(111) cleavage with S replacing Cu atoms at the fracture plane in copper (Cu) (Fm-3m, No. 225) (sulfur sheet concentration 9.04/nm², equivalent to 1 in every 2 primitive planar cells, neutral supercell, split at an interlayer distance of 2.06 Å) was studied in r2SCAN+rVV10 on r2SCAN geometries (remark: not checked against measurements), where its change in the work of rigid separation from the pure host value, per sulfur atom equals -1.31 eV, its critical stress σc for rigid cleavage, estimated at the r²SCAN peak-stress opening equals 10.8 GPa and its relative change in cohesive strength vs. the pure crystal (estimated at the r2SCAN peak-stress separation) equals -55.1 %.